Simulation summary

Task: estimate the r2SCAN meta-GGA result for monoclinic ScTa24As16S16 (space group Pm, no. 6).
Answer: mean surface energy of the equilibrium shape 0.74 J/m², share of the equilibrium shape on its main form of face 65 %, flatness of the equilibrium shape 3.89, elongation of the equilibrium shape 1.08, sphericity of the equilibrium shape 0.68 and formation energy of a 5 nm particle -0.795 eV per atom